Computed values

Formula & System & Method & Remark & ΔEsw (switching barrier) [meV per formula unit] & Energy of the polarization-reversed state with respect to the starting state, for a fixed dopant arrangement [meV per formula unit] & Switched charge density along c divided by two (Ps) [μC cm⁻²] \\
\hline
Ce-doped polar orthorhombic ZrO2 (Pca2₁) with Ce on 3.12% of cation sites & zero pressure, single Zr31CeO64 SQS realization, uniform (no nucleation or domain walls) switching through the tetragonal phase & DFT-PBEsol & not checked against measurements & 35.6 & -0.1 & 53.0 \\